Computed values

pristine Ru(0001) against a methylated amorphous SiO2 model of SiOCH bearing 2.8 Si-CH3 and 1.4 OH groups per nm², initial uptake of RuO4 after the inhibitor 2,2,6,6-tetramethyl-3,5-heptanedione (enol) (100 Pa; a full layer wherever it stays), p_precursor = 10 Pa by transition-state theory on r2SCAN+rVV10 (no better than guessing on published processes) (remark: this method missed its lab check on sticking probabilities; first steps on ideal surfaces, not a film's selectivity; one patch of a glass that a learned potential made; the slab may have a lower form; this approach missed its lab check on selectivity; uptake on Ru(0001) is rough; uptake on SiOCH may be too low) => decadic logarithm of the uptake rate ratio r(Ru(0001))/r(SiOCH) at 150 °C 13.2, decadic logarithm of the uptake rate ratio r(Ru(0001))/r(SiOCH) at 250 °C 11.5, decadic logarithm of the uptake rate ratio r(Ru(0001))/r(SiOCH) at 350 °C 10.2
reactant complex of the gas-phase reaction Hf(N(CH3)2)3Cp + Si(OH)(NH2)3 → Hf(OSi(NH2)3)(N(CH3)2)3 + CpH, singlet; second reactant: a molecular model of a silanol on nitride; surface modeled: silicon nitride by r2SCAN-D4//ωB97X-D3(BJ) (remark: not checked against measurements) => enthalpy at 298 K with respect to the infinitely separated reactants -36.7 kJ/mol